DFT results

Calculations on NiSe2 (space group I41/amd) with HSE06 yield an electronic DOS in a window of about ±0.4 eV centered on the Fermi energy of 0.241 states/eV per atom.

With r²SCAN, we obtain for the In$_{Si}$ defect in Sc$_{7}$Si$_{2}$Te$_{2}$ (space group Imm2) (sublattice concentration 1/6) an electronic DOS in a window of about ±0.4 eV centered on the Fermi energy of 0.903 states/eV per atom.

Calculations on the Au$_{Pt}$ defect (next to 3 Pt and 9 Rh) in Rh-Pt compound Rh$_{7}$Pt$_{5}$ (space group C2/m) (x_Au = 6.67%) with r²SCAN+rVV10 yield an electronic DOS in a window of about ±0.4 eV centered on the Fermi energy of 1.504 states/eV per atom.

Calculations on Y$_{5}$GaGe$_{3}$ (yttrium gallium germanide) (space group Cm) with N12 yield an electronic DOS in a window of about ±0.4 eV centered on the Fermi energy of 0.705 states/eV per atom.

With r²SCAN, we obtain for La$_{10}$Ge$_{3}$As$_{3}$ (space group P$\bar{6}$2m) an electronic DOS in a window of about ±0.4 eV centered on the Fermi energy of 0.922 states/eV per atom.

With OFR2, we obtain for the In$_{Ta}$ defect (12-fold site) in Ta$_{3}$B$_{2}$ (tantalum boride) (space group P4/mbm) (sublattice concentration 1/18) an electronic DOS in a window of about ±0.4 eV centered on the Fermi energy of 0.295 states/eV per atom.

With HSEsol, we obtain for the Ta-Ru-Co compound Ta$_{2}$Ru$_{3}$Co$_{3}$ (space group Pmm2) an electronic DOS in a window of about ±0.4 eV centered on the Fermi energy of 0.655 states/eV per atom.

With optB88-vdW, we obtain for the V$_{Ca}^{0}$ defect in CaRh$_{2}$B$_{2}$ (calcium rhodium boride) (space group Fddd) (simulation box of 30 atoms) an electronic DOS in a window of about ±0.4 eV centered on the Fermi energy of 0.224 states/eV per atom.

Calculations on the Mg$_{i}^{0}$ defect in Mg-Ag-Ga compound MgAg$_{3}$Ga$_{3}$ (space group R$\bar{3}$) (simulation box of 28 atoms) with PBEsol yield an electronic DOS in a window of about ±0.4 eV centered on the Fermi energy of 0.249 states/eV per atom.

Calculations on the Ir$_{Rh}$ defect in Mg-Rh compound MgRh$_{2}$ (space group Fd$\bar{3}$m) (sublattice concentration 1/16) with r²SCAN+SOC yield an electronic DOS in a window of about ±0.4 eV centered on the Fermi energy of 0.909 states/eV per atom.

With vdW-DF, we obtain for the V$_{Y}^{0}$ defect (next to 2 Pt and 14 Zn) in Y-Pt-Zn compound Y$_{3}$Pt$_{2}$Zn$_{9}$ (space group C2/m) (simulation box of 28 atoms) an electronic DOS in a window of about ±0.4 eV centered on the Fermi energy of 0.471 states/eV per atom.

With r²SCAN, we obtain for the Nb-Cr-Mn-Ru compound NbCr$_{2}$Mn$_{3}$Ru$_{6}$ (space group C2/m) an electronic DOS in a window of about ±0.4 eV centered on the Fermi energy of 0.738 states/eV per atom, a spin polarisation near the Fermi level of 72.51 % and a largest local magnetic moment (spin contribution) of 3.531 μB.

With HSEsol, we obtain for a neutral Al vacancy in Zr5AlSb3 (space group P63/mcm) (36-atom cell) an electronic DOS in a window of about ±0.4 eV centered on the Fermi energy of 0.446 states/eV per atom.

With PBEsol+SOC, we obtain for MnNiSe$_{3}$ (manganese nickel selenide) (space group R$\bar{3}$) (remark: not the ground state) an electronic DOS in a window of about ±0.4 eV centered on the Fermi energy of 0.775 states/eV per atom, a largest local magnetic moment (spin contribution) of 2.423 μB and a maximum absolute m$_{orb}$ over all atomic sites of 0.055 μB.

Calculations on the Y-Au-Zn compound Y$_{3}$AuZn$_{2}$ (space group P$\bar{3}$m1) with r²SCAN yield an electronic DOS in a window of about ±0.4 eV centered on the Fermi energy of 0.660 states/eV per atom.

Calculations on a neutral Fe-on-Al antisite in Y2Fe3Al (space group R-3m) (24-atom cell) with LDA yield an electronic DOS in a window of about ±0.4 eV centered on the Fermi energy of 1.161 states/eV per atom, a spin polarisation near the Fermi level of -38.97 % and a largest local magnetic moment (spin contribution) of 1.869 μB.

Calculations on the Sr$_{La}$ defect (next to 2 As, 1 P and 3 Se) in La$_{8}$As$_{3}$PSe$_{4}$ (space group R$\bar{3}$m) (sublattice concentration 1/16) with r²SCAN yield an electronic DOS in a window of about ±0.4 eV centered on the Fermi energy of 0.389 states/eV per atom.

With HISS, we obtain for moncheite (platinum ditelluride) an electronic DOS in a window of about ±0.4 eV centered on the Fermi energy of 0.250 states/eV per atom.

With HSE06, we obtain for the Pt$_{Te}^{0}$ defect (site 1 of 2) in ordered PtSe$_{1.2}$Te$_{0.8}$ (space group P$\bar{1}$) (simulation box of 30 atoms) an electronic DOS in a window of about ±0.4 eV centered on the Fermi energy of 0.167 states/eV per atom.

Calculations on the Sr$_{Ti}$ defect in α-titanium (space group P6$_{3}$/mmc) (x_Sr = 5.56%) with rev-vdW-DF2 yield an electronic DOS in a window of about ±0.4 eV centered on the Fermi energy of 1.342 states/eV per atom.

With r²SCAN, we obtain for Ga substituting for Sn in SnGeSi4 (space group P-3m1) (1 in 6) an electronic DOS in a window of about ±0.4 eV centered on the Fermi energy of 0.074 states/eV per atom.

Calculations on the Sn$_{Nb}$ defect in D022 niobium trialuminide (space group I4/mmm) (sublattice concentration 1/9) with PBEsol yield an electronic DOS in a window of about ±0.4 eV centered on the Fermi energy of 0.303 states/eV per atom.

Calculations on the V$_{N}^{0}$ defect (site 2 of 3) in Hf$_{5}$TiN$_{5}$ (hafnium titanium nitride) (space group C2/m) (simulation box of 33 atoms) with HSE12s yield an electronic DOS in a window of about ±0.4 eV centered on the Fermi energy of 0.334 states/eV per atom.

With vdW-DF3-opt2, we obtain for HfTi$_{3}$C$_{2}$N$_{2}$ (space group P4/mmm) an electronic DOS in a window of about ±0.4 eV centered on the Fermi energy of 0.320 states/eV per atom.

Calculations on the Ti-Nb-W-Co compound TiNb$_{2}$WCo$_{2}$ (space group I4mm) with WC yield an electronic DOS in a window of about ±0.4 eV centered on the Fermi energy of 1.110 states/eV per atom.

With LDA, we obtain for the Mn$_{i}^{0}$ defect in Zr$_{6}$MnSi$_{2}$ (zirconium manganese silicide) (space group P31m) (simulation box of 27 atoms) an electronic DOS in a window of about ±0.4 eV centered on the Fermi energy of 0.961 states/eV per atom.

With LDA, we obtain for the Co$_{Mo}$ defect in γ-molybdenum monocarbide (space group P$\bar{6}$m2) (sublattice concentration 1/18) an electronic DOS in a window of about ±0.4 eV centered on the Fermi energy of 0.294 states/eV per atom.

Calculations on HfTaNbC3 (space group P4mm) with PBEsol yield an electronic DOS in a window of about ±0.4 eV centered on the Fermi energy of 0.300 states/eV per atom.

Calculations on the Ti$_{Ca}$ defect in Ca$_{2}$MgCu$_{4}$Si$_{3}$ (calcium magnesium copper silicide) (space group C222) (sublattice concentration 1/6) with r²SCAN+SOC yield an electronic DOS in a window of about ±0.4 eV centered on the Fermi energy of 0.417 states/eV per atom.

With PBEsol, we obtain for the Rh-Co compound RhCo$_{4}$ (space group P$\bar{6}$m2) an electronic DOS in a window of about ±0.4 eV centered on the Fermi energy of 1.114 states/eV per atom, a spin polarisation near the Fermi level of -27.54 %, a VRH shear modulus G of 122.3 GPa, a polycrystalline Young's modulus (Hill) of 314.3 GPa, a stiffness matrix element C11 of 425.7 GPa and a stiffness matrix element C12 of 181.1 GPa.

Calculations on the V$_{Ba}^{0}$ defect in Ba-Au-Ga-Sn compound Ba$_{2}$Au$_{4}$Ga$_{3}$Sn (space group P$\bar{4}$m2) (simulation box of 30 atoms) with SOGGA11 yield an electronic DOS in a window of about ±0.4 eV centered on the Fermi energy of 0.458 states/eV per atom.

With PBEsol, we obtain for a neutral O interstitial in LaThPt4Si4 (space group C2/m) (30-atom cell) an electronic DOS in a window of about ±0.4 eV centered on the Fermi energy of 0.473 states/eV per atom.